Calculated properties

1. HfTa2BeB5 in C2, interstitial H: r2SCAN interstitial hydrogen binding energy -1.71 eV, V(host + one H atom) − V(host) 2.6 Å3, net cell magnetic moment change ΔM for one added H atom 0.00 μ_B